NiZrS2 [P3m1] (start: HSE06, carriers: electrons) was studied in G₀W₀@HSE06, where its m_e* (G0W0, lightest direction) equals 0.99 m₀, its maximum eigenvalue of the G0W0 electron effective mass tensor equals 1.03 m₀, its assured G0W0 electron DOS effective mass equals 3.04 m₀, its n-type Fermi surface complexity factor N_v*K* from G0W0 equals 5.2 and its assured Fermi surface complexity factor for electrons from G0W0 equals 5.2. BeSi5C4N2 [P-4m2] (start: r²SCAN, carriers: electrons) was studied in G₀W₀@r2SCAN, where its m_e* (G0W0, lightest direction) equals 0.31 m₀, its maximum eigenvalue of the G0W0 electron effective mass tensor equals 0.35 m₀, its assured G0W0 electron DOS effective mass equals 0.36 m₀, its n-type Fermi surface complexity factor N_v*K* from G0W0 equals 3.2 and its assured Fermi surface complexity factor for electrons from G0W0 equals 1.3. InSiPS [P63mc] (start: r²SCAN, carriers: electrons) was studied in G₀W₀@r2SCAN, where its m_e* (G0W0, lightest direction) equals 0.29 m₀, its maximum eigenvalue of the G0W0 electron effective mass tensor equals 1.74 m₀, its assured G0W0 electron DOS effective mass equals 2.65 m₀, its n-type Fermi surface complexity factor N_v*K* from G0W0 equals 16.8 and its assured Fermi surface complexity factor for electrons from G0W0 equals 16.8. LaTa3O9 [Pmmm] (start: r²SCAN, carriers: electrons) was studied in G₀W₀@r2SCAN, where its m_e* (G0W0, lightest direction) equals 0.47 m₀, its maximum eigenvalue of the G0W0 electron effective mass tensor equals 2.88 m₀, its assured G0W0 electron DOS effective mass equals 1.27 m₀, its n-type Fermi surface complexity factor N_v*K* from G0W0 equals 2.1 and its assured Fermi surface complexity factor for electrons from G0W0 equals 2.1. GaSiS [R-3m] (start: r²SCAN, carriers: electrons) was studied in G₀W₀@r2SCAN, where its m_e* (G0W0, lightest direction) equals 0.20 m₀, its maximum eigenvalue of the G0W0 electron effective mass tensor equals 0.28 m₀, its assured G0W0 electron DOS effective mass equals 0.21 m₀, its n-type Fermi surface complexity factor N_v*K* from G0W0 equals 1 and its assured Fermi surface complexity factor for electrons from G0W0 equals 1. YNb3S6 [P6_322] (start: r²SCAN, carriers: electrons) was studied in G₀W₀@r2SCAN, where its m_e* (G0W0, lightest direction) equals 0.53 m₀, its maximum eigenvalue of the G0W0 electron effective mass tensor equals 0.76 m₀, its assured G0W0 electron DOS effective mass equals 1.35 m₀, its n-type Fermi surface complexity factor N_v*K* from G0W0 equals 2.9 and its assured Fermi surface complexity factor for electrons from G0W0 equals 2.9.